a shorted capacitor of tetragonal (P4mm) BaTiO3 (001) on SrO-ended SrRuO3(001) and under TiN(001), 17 cation planes thick, ending in TiO2, cubic perovskite SrRuO3 and rock-salt TiN strained to fit the film, abrupt single-domain model, polarized away from the top interface, reached by spontaneous reversal from the opposite polarity; TASK on r2SCAN+rVV10 geometries (remark: the same calculation in HSE06 missed its lab check; the top electrode is strained by up to 6.1%; sensitive to spin; carriers spilled into the film in r2SCAN+rVV10, so barriers and fields reflect a pinned band edge, not the interface); n-type Schottky barrier with polarisation pointing away from the interface 0.04 eV; φ_Bn at the interface where P points from the film into the electrode 0.15 eV; hole barrier Φ_h at the interface with negative bound polarization charge 2.59 eV; hole barrier Φ_h at the interface with positive bound polarization charge 2.47 eV
(001)-oriented polar orthorhombic Hf₀.₅Zr₀.₅O₂ (space group Pca2_1) between short-circuited (110)-oriented tungsten electrodes, film thickness 8 cation layers, ordered cations, bcc W constrained to the film's in-plane lattice, abrupt junctions, one domain, P vs. cubic fluorite, top interface fully Sc-substituted in its last cation plane and deficient by 1/2 O per cation of that plane, P towards the substituted interface; TASK on r2SCAN+rVV10 geometries (remark: the same calculation in HSE06 missed its lab check; the film became distorted at an interface); n-type Schottky barrier with polarisation pointing away from the interface 1.70 eV; φ_Bn at the interface where P points from the film into the electrode 1.02 eV; hole barrier Φ_h at the interface with negative bound polarization charge 3.63 eV; hole barrier Φ_h at the interface with positive bound polarization charge 4.31 eV
a shorted capacitor of polar (Pca21) Hf0.5Zr0.5O2 (001) between Ti-ended TiN(111) electrodes, 8 cation planes thick, ordered alloy, rock-salt TiN strained to fit the film, abrupt single-domain model, polarization counted from cubic fluorite, with 1/2 H added for each outermost cation at its top interface, polarized toward the top interface; LDA on r2SCAN+rVV10 geometries (remark: the same calculation in HSE06 missed its lab check); n-type Schottky barrier with polarisation pointing away from the interface 0.79 eV; φ_Bn at the interface where P points from the film into the electrode 1.24 eV; hole barrier Φ_h at the interface with negative bound polarization charge 3.21 eV; hole barrier Φ_h at the interface with positive bound polarization charge 2.77 eV
zero-bias junction of FE Hf₀.₅Zr₀.₅O₂(001) (Pca2_1) with Ta-terminated TaN(111) on both sides, 8 cation planes thick, ordered alloy, rock-salt TaN strained to fit the film, abrupt single-domain model, polarization counted from cubic fluorite, with 1 O removed for each outermost cation at its top interface, polarized away from the top interface; PBEsol on r2SCAN+rVV10 geometries (remark: the same calculation in HSE06 missed its lab check); n-type Schottky barrier with polarisation pointing away from the interface 1.27 eV; φ_Bn at the interface where P points from the film into the electrode 1.59 eV; hole barrier Φ_h at the interface with negative bound polarization charge 2.78 eV; hole barrier Φ_h at the interface with positive bound polarization charge 2.46 eV
zero-bias junction of FE Hf₀.₅Zr₀.₅O₂(001) (Pca2_1) with N-terminated ZrN(111) on both sides, 8-cation-layer ordered-alloy film, NaCl-type ZrN coherently strained to it, single domain, atomically abrupt interfaces, cubic fluorite as the polarization reference; PBEsol with a finer k-mesh on r2SCAN+rVV10 geometries (remark: the same calculation in HSE06 missed its lab check; the electrode is strained by up to 6.7%; an electrode reconstructed); n-type Schottky barrier with polarisation pointing away from the interface 0.59 eV; φ_Bn at the interface where P points from the film into the electrode 1.07 eV; hole barrier Φ_h at the interface with negative bound polarization charge 3.48 eV; hole barrier Φ_h at the interface with positive bound polarization charge 3.00 eV
a shorted capacitor of polar (Pca21) Hf0.5Zr0.5O2 (001) between Si-ended CoSi2(001) electrodes, 8 cation planes thick, ordered alloy, fluorite-type CoSi2 strained to fit the film, abrupt single-domain model, polarization counted from cubic fluorite, with 1/2 N added for each outermost cation at its top interface, polarized away from the top interface; PBEsol with a finer k-mesh on r2SCAN+rVV10 geometries (remark: the same calculation in HSE06 missed its lab check; the electrode is strained by up to 5.1%); n-type Schottky barrier with polarisation pointing away from the interface 1.02 eV; φ_Bn at the interface where P points from the film into the electrode 1.29 eV; hole barrier Φ_h at the interface with negative bound polarization charge 2.99 eV; hole barrier Φ_h at the interface with positive bound polarization charge 2.72 eV
(0001)-oriented wurtzite Al₀.₆₇Sc₀.₃₃N between short-circuited titanium-terminated TiN(111) electrodes, 8 cation planes thick, ordered alloy with zigzag chains of the rarer cation, rock-salt TiN strained to fit the film, abrupt single-domain model, with Hf in place of all the outermost cations at its top interface, polarized away from the top interface; TASK on r2SCAN+rVV10 geometries (remark: the same calculation in HSE06 missed its lab check; the electrode is strained by up to 5.6%); n-type Schottky barrier with polarisation pointing away from the interface 1.11 eV; φ_Bn at the interface where P points from the film into the electrode 2.17 eV; hole barrier Φ_h at the interface with negative bound polarization charge 2.96 eV; hole barrier Φ_h at the interface with positive bound polarization charge 1.90 eV
shorted capacitor of polar (Pca21) Hf0.5Zr0.5O2 (001) on Ti-ended TiN(111) and under Mo(110), 8 cation planes thick, ordered alloy, rock-salt TiN and bcc Mo strained to fit the film, abrupt single-domain model, polarization counted from cubic fluorite, polarized toward the top interface; RPBE on r2SCAN+rVV10 geometries (remark: the same calculation in HSE06 missed its lab check); n-type Schottky barrier with polarisation pointing away from the interface 0.88 eV; φ_Bn at the interface where P points from the film into the electrode 1.47 eV; hole barrier Φ_h at the interface with negative bound polarization charge 3.28 eV; hole barrier Φ_h at the interface with positive bound polarization charge 2.69 eV
zero-bias junction of FE Hf₀.₅Zr₀.₅O₂(001) (Pca2_1) with O-terminated RuO₂(100) on both sides, 8 cation planes thick, ordered alloy, rutile RuO2 strained to fit the film, abrupt single-domain model, polarization counted from cubic fluorite, with 1 O added for each outermost cation at its top interface, polarized away from the top interface; RPBE on r2SCAN+rVV10 geometries (remark: the same calculation in HSE06 missed its lab check; sensitive to spin); n-type Schottky barrier with polarisation pointing away from the interface 3.52 eV; φ_Bn at the interface where P points from the film into the electrode 1.84 eV; hole barrier Φ_h at the interface with negative bound polarization charge 0.63 eV; hole barrier Φ_h at the interface with positive bound polarization charge 2.32 eV
w-Al₀.₆₇Sc₀.₃₃N(0001) capacitor (Pd(110) electrodes, shorted, V = 0), monodomain ferroelectric 8 cation layers thick, fcc Pd strained to be commensurate with it, less abundant cation ordered into zigzag chains, sharp interfaces; HSE06 band edges on the r2SCAN+rVV10 line-up (remark: this method missed its lab check; the electrode is strained by up to 5.6%; an electrode reconstructed); n-type Schottky barrier with polarisation pointing away from the interface 2.54 eV; φ_Bn at the interface where P points from the film into the electrode 1.77 eV; hole barrier Φ_h at the interface with negative bound polarization charge 1.40 eV; hole barrier Φ_h at the interface with positive bound polarization charge 2.18 eV
a shorted capacitor of polar (Pca21) ZrO2 (001) between Mo(110) electrodes, 8 cation planes thick, bcc Mo strained to fit the film, abrupt single-domain model, polarization counted from cubic fluorite, with 1/2 O added and 1/2 H added for each outermost cation at its top interface, polarized away from the top interface; HSE06 band edges on the r2SCAN+rVV10 line-up (remark: this method missed its lab check); n-type Schottky barrier with polarisation pointing away from the interface 1.66 eV; φ_Bn at the interface where P points from the film into the electrode 1.79 eV; hole barrier Φ_h at the interface with negative bound polarization charge 3.88 eV; hole barrier Φ_h at the interface with positive bound polarization charge 3.75 eV
a shorted capacitor of wurtzite Al0.67Sc0.33N (0001) between Mo(110) electrodes, 8 cation planes thick, ordered alloy with zigzag chains of the rarer cation, bcc Mo strained to fit the film, abrupt single-domain model, with Ta in place of the metal of the electrode's first plane at its top interface, polarized toward the top interface; PBEsol on r2SCAN+rVV10 geometries (remark: the same calculation in HSE06 missed its lab check); n-type Schottky barrier with polarisation pointing away from the interface 0.82 eV; φ_Bn at the interface where P points from the film into the electrode 1.18 eV; hole barrier Φ_h at the interface with negative bound polarization charge 2.04 eV; hole barrier Φ_h at the interface with positive bound polarization charge 1.68 eV
a shorted capacitor of tetragonal (P4mm) PbTiO3 (001) on SrO-ended SrRuO3(001) and under Pt(001), 17 cation planes thick, ending in TiO2, cubic perovskite SrRuO3 and fcc Pt strained to fit the film, abrupt single-domain model, polarized away from the top interface, reached by spontaneous reversal from the opposite polarity; RPBE on r2SCAN+rVV10 geometries (remark: the same calculation in HSE06 missed its lab check; carriers spilled into the film in r2SCAN+rVV10, so barriers and fields reflect a pinned band edge, not the interface); n-type Schottky barrier with polarisation pointing away from the interface 0.62 eV; φ_Bn at the interface where P points from the film into the electrode -0.30 eV; hole barrier Φ_h at the interface with negative bound polarization charge 1.11 eV; hole barrier Φ_h at the interface with positive bound polarization charge 2.03 eV
a shorted capacitor of polar (Pca21) Hf0.5Zr0.5O2 (001) between Mo(110) electrodes, 8 cation planes thick, ordered alloy, bcc Mo strained to fit the film, single domain, polarization counted from cubic fluorite, with Sn in place of all the outermost cations at its top interface, polarized away from the top interface; PBEsol with a finer k-mesh on r2SCAN+rVV10 geometries (remark: the same calculation in HSE06 missed its lab check; an interface reacted); n-type Schottky barrier with polarisation pointing away from the interface 2.13 eV; φ_Bn at the interface where P points from the film into the electrode 1.29 eV; hole barrier Φ_h at the interface with negative bound polarization charge 1.89 eV; hole barrier Φ_h at the interface with positive bound polarization charge 2.73 eV
shorted capacitor of polar (Pca21) Hf0.5Zr0.5O2 (001) on Ti-ended TiN(111) and under Al(111), 8 cation planes thick, ordered alloy, rock-salt TiN and fcc Al strained to fit the film, abrupt single-domain model, polarization counted from cubic fluorite, polarized away from the top interface; PBEsol with a finer k-mesh on r2SCAN+rVV10 geometries (remark: the same calculation in HSE06 missed its lab check; the top electrode is strained by up to 6.9%; an electrode reconstructed; the film became distorted at an interface); n-type Schottky barrier with polarisation pointing away from the interface 1.06 eV; φ_Bn at the interface where P points from the film into the electrode 0.30 eV; hole barrier Φ_h at the interface with negative bound polarization charge 2.92 eV; hole barrier Φ_h at the interface with positive bound polarization charge 3.68 eV
(111)-oriented polar orthorhombic HfO₂ (space group Pca2_1) between short-circuited (0001)-oriented ruthenium electrodes, 6 cation planes thick, hcp Ru strained to fit the film, abrupt single-domain model, polarization counted from cubic fluorite, with 1/2 O removed and 1/2 F added for each outermost cation at its top interface, polarized toward the top interface; RPBE on r2SCAN+rVV10 geometries (remark: the same calculation in HSE06 missed its lab check); n-type Schottky barrier with polarisation pointing away from the interface 1.92 eV; φ_Bn at the interface where P points from the film into the electrode 2.04 eV; hole barrier Φ_h at the interface with negative bound polarization charge 2.60 eV; hole barrier Φ_h at the interface with positive bound polarization charge 2.48 eV